adsorbed CCHCCHCO on Ru(0001) / rev-vdW-DF2 / smallest bond length between C of the adsorbate and Ru of the surface 2.00 Å / smallest bond length between O of the adsorbate and Ru of the surface 2.11 Å / length of the longest C-C bond within the adsorbed species 1.46 Å / intra-adsorbate C–H bond length 1.10 Å / intra-adsorbate C–O bond length 1.31 Å